## cubic KLaZrRuO6 (F-43m, cubic)
vdW-DF-cx results
electronic DOS in a window of about ±0.2 eV centered on the Fermi energy: 0.315 states/eV per atom
spin polarisation near the Fermi level: -49.53 %
highest spin moment of any atom: 1.212 μ_B

## TaNbCN (Pmm2)
PBE results
electronic DOS in a window of about ±0.2 eV centered on the Fermi energy: 0.508 states/eV per atom

## orthorhombic HfTi2TaSi4 (Pmmm, orthorhombic), pressure: 4 GPa
LAK results
electronic DOS in a window of about ±0.2 eV centered on the Fermi energy: 0.506 states/eV per atom

## gray tin (tin), +1.6% [001] uniaxial strain
r²SCAN results
electronic DOS in a window of about ±0.2 eV centered on the Fermi energy: 0.034 states/eV per atom